r2SCAN run on TiNbPdCu [P4mm] finished: principal component of the electric field gradient at the copper site = -1.03 ×10²¹ V/m², asymmetry parameter of the electric field gradient at Cu = 0.00, modulus of the copper nuclear quadrupole coupling e²Qq/h = 5.49 MHz, highest zero-field quadrupole resonance frequency of the Cu nuclei = 2.74 MHz
r²SCAN+rVV10 run on Ba₃V₂Se₈ [R3̄m] finished: average Bader charge of Ba = 1.51 e, average Bader charge of V = 1.44 e, average Bader charge of Se = -0.93 e
r2SCAN run on LaYNi₂ [Amm2] finished: volume-normalized absorption cross section of a small nanosphere in water (400–700 nm) = 16 μm²/μm³, volume-normalized absorption cross section of a small nanosphere in water (700–1350 nm) = 5.9 μm²/μm³
r2SCAN run on Ti₂Pt₉Sn [P4/mmm] finished: computed bandgap = 0.0 eV